Computed values

BaLa2Cr2TiO9 (P-3m1), u: 5.8, double counting: following, kelvin: 600 by PBEsol+DMFT at 600 K with U = 5.8 eV, paramagnetic -> paramagnet's largest lasting local moment along one axis by DMFT 2.9 μB, largest instantaneous local moment along one axis by DMFT 3.02 μB
RbBaNbO4 (P-3m1) by DFT-PBE -> net magnetic moment 0.0 μB/atom
KTl2YF6 (Fm-3m) by DFT-r2SCAN -> formation energy -3.1 eV/atom
NaSiH3 (R3m) by DFT-r2SCAN -> shear modulus 2.6 GPa, Young's modulus 7 GPa
CoNi5In2 (Amm2) by DFT-r2SCAN -> net magnetic moment 0.0 μB/atom
Gd3PdAl5 (P-62m) by the learned potential PET-OMATPES -> height above the crystal of the lowest other structure found, in a learned potential at its own relaxed structures 141 meV per atom
Li2UF8 (I4/mmm) by DFT-r2SCAN -> volume 12 Å³/atom
Li3Ce2Hg9 (P-4m2) by DFT-PBE -> largest atomic moment 1.01 μB, magnetisation 0.00 T, size of the spin polarisation at Fermi level 0.0 %, lead of parallel spins over the best other order -13 meV per magnetic atom
BaHg2 (P6/mmm) by DFT-r2SCAN -> calculated band gap 0.0 eV
ErCrO4 (I41/a) by r2SCAN+U -> shear modulus 66 GPa, Young's modulus 174 GPa
Ta2VRu3 (C2/m) by DFT-PBE -> formation energy -0.3 eV/atom
LiO3 (I41md) by DFT-r2SCAN -> calculated band gap 1.7 eV
NH4NiBr3 (I4/mcm) by DFT-r2SCAN -> largest atomic moment 1.46 μB, magnetisation 0.00 T, lead of parallel spins over the best other order -211 meV per magnetic atom
PdBrCl (P21/m) by DFT-HSE06 -> calculated least direct gap 2.45 eV
Ca2ZnBi2 (Pmma) by DFT-r2SCAN -> volume 30 Å³/atom
K2LaBiSe4 (C2) by r2SCAN+rVV10 -> density 4.97 g/cm³, energy above competing phases 70 meV/atom, cohesive energy 3.87 eV/atom